Task: estimate the PBEsol result for monoclinic Cl₂HgO₂SnSr (Cm, No. 8).
Answer: volume 20.9 Å³/atom

Task: estimate the BEEF-vdW result for trigonal Cu₂Ge₂ScY (P3m1, No. 156).
Answer: volume 18.0 Å³/atom

Task: estimate the PBEsol result for rhombohedral AlGaN₂ (R3m, No. 160) (-1% (101̄0) biaxial strain).
Answer: volume 10.8 Å³/atom

Q: What does r²SCAN+SOC give for NbAl4 (R-3m)?
A: The volume is 16.7 Å³/atom.

Task: estimate the MS-B86bl result for tetragonal NSc₃Si (P4/mbm, No. 127).
Answer: volume 16.7 Å³/atom

Task: estimate the LDA result for orthorhombic BCa₂Co₂Si (Immm, No. 71) (-3% (100) biaxial strain).
Answer: volume 16.3 Å³/atom

Task: estimate the r²SCAN+SOC result for SnAg4In3 (P-6m2).
Answer: volume 21.5 Å³/atom

Task: estimate the r²SCAN result for Zr6MnFe2Rh3 (Cmmm).
Answer: volume 16.9 Å³/atom

Q: What does PET-OMat-S (machine-learned potential) give for Y2AgHgGa4Al2 (C222)?
A: The volume is 19.9 Å³/atom.

Q: What does PET-OMAD-S+D3(BJ) (machine-learned potential) give for trigonal AlCNSi (P3m1, No. 156) (-3% (112̄0) biaxial strain)?
A: The volume is 9.8 Å³/atom.

Q: What does r²SCAN give for Sb2CrO2Se3 (I4/mmm)?
A: The volume is 17.9 Å³/atom.

Task: estimate the LDA result for monoclinic In₂Sn₂Te₅ (Cm, No. 8).
Answer: volume 30.4 Å³/atom

Task: estimate the LDA result for TiMoRu (P4/nmm).
Answer: volume 14.3 Å³/atom

Q: What does MACE-MPA-0 (machine-learned potential) give for rhombohedral Bi₂CaO₆Zr (R3, No. 146) (under an applied pressure of 1.5 GPa)?
A: The volume is 15.4 Å³/atom.

Task: estimate the r²SCAN result for trigonal Al₂GaN₄Sc (P3m1, No. 156) (under uniaxial strain of -0.5% in the [0001] direction).
Answer: volume 11.6 Å³/atom

Task: estimate the PBEsol result for LaAuSe2 (Pnnm).
Answer: volume 27.3 Å³/atom

Task: estimate the HISS+SOC result for tetragonal AgCu (P4/mmm, No. 123).
Answer: volume 14.9 Å³/atom

Q: What does revPBE0 give for trigonal Cl₆CsMnSc (P312, No. 149)?
A: The volume is 34.3 Å³/atom.

Q: What does HISS give for hexagonal Mo₂P₃ (P6̄m2, No. 187) (+1.5% (0001) biaxial strain)?
A: The volume is 15.4 Å³/atom.

Q: What does MACE-MPA-0 (machine-learned potential) give for trigonal Al₂Fe₇ (P3̄m1, No. 164)?
A: The volume is 12.1 Å³/atom.

Q: What does TM give for RuRh3Sn8 (P422)?
A: The volume is 19.3 Å³/atom.

Q: What does HISS+SOC give for SrPdAu4 (F-43m)?
A: The volume is 20.0 Å³/atom.

Q: What does PBEsol give for tetragonal TiZn₃Zr₂ (P4/mmm, No. 123)?
A: The volume is 16.8 Å³/atom.

Q: What does N12 give for HfSi6C2Ge5 (R3m)?
A: The volume is 18.2 Å³/atom.